Task: estimate the r2SCAN+D3(BJ) result for trigonal Sn$_3$V$_2$S$_6$Se$_4$ [#156].
Answer: formation energy -0.64 eV atom⁻¹

Task: estimate the PET-OMAD-S (machine-learned potential) result for monoclinic BiAgNa$_2$S$_4$ [#3].
Answer: formation energy -0.52 eV atom⁻¹